chlorinated monoclinic HfO₂(1̄11) surface with 2.3 terminal and 6.9 bridging Cl atoms per nm², RuO4 adsorbed, slab cell with a surface area of 1.31 nm²
functional: r²SCAN+rVV10
remark: includes the strain of a crowded layer
change in the cell's dipole moment on adsorption (positive if its positive end points outward): 0.02 e Å
zero-point correction to the adsorption energy: 0.01 eV
harmonic entropy of adsorption (250 °C, 1 bar): -134 J/(mol K)

amorphous SiO₂ after drying, with exposed, strained Si and a free OH coverage of 1.4 per nm², reaction O-H* + Mo(PhEt)2 → O-Mo(PhEt)(PhEt·H)* (Mo(PhEt)2 = bis(ethylbenzene)molybdenum), slab cell with a surface area of 1.45 nm²
functional: r²SCAN+rVV10
remark: not checked against measurements; one patch of a glass that a learned potential made; the slab has a lower form
reaction energy (from the separated reactants to the adsorbed products): -0.57 eV

bare TiN(100), reaction Ru(EtCp)(NC4H4) → C11H12NRu* + H* (by C-H scission, on the surface's metal atoms; Ru(EtCp)(NC4H4) = (ethylcyclopentadienyl)(pyrrolyl)ruthenium) at a full inhibitor layer of acetylacetone (enol) (bound by Hacac → C5H7O2* + ½ H2; 3.4 per nm²), 1.78 nm² cell, gas at 10 Pa
functional: transition-state theory on rev-vdW-DF2//r²SCAN+rVV10
remark: not checked against measurements; from a constrained structure, not a true saddle; its electronic state is in doubt; the final products' energy is unknown; with estimated vibrations
log10 of the net rate per site in s⁻¹, ignoring competing reactions (150 °C): -53.9
log10 of the net rate per site in s⁻¹, ignoring competing reactions (250 °C): -43.8
log10 of the net rate per site in s⁻¹, ignoring competing reactions (350 °C): -36.9

bare tungsten(110), reaction Mo(NMe2)4 → C8H23MoN4* + H* (by C-H scission; Mo(NMe2)4 = tetrakis(dimethylamido)molybdenum) at a full inhibitor layer of aniline (bound by aniline → C6H6N* + ½ H2; 2.7 per nm²), less one molecule per cell,, in-plane cell area 1.48 nm², pressure of the gas 10 Pa
functional: transition-state theory on rev-vdW-DF2//r²SCAN+rVV10
remark: not checked against measurements; an unconfirmed saddle; with estimated vibrations
log10 of the reverse rate constant in s⁻¹ (250 °C): 0.2
log10 of the reaction probability per collision (250 °C): -8.2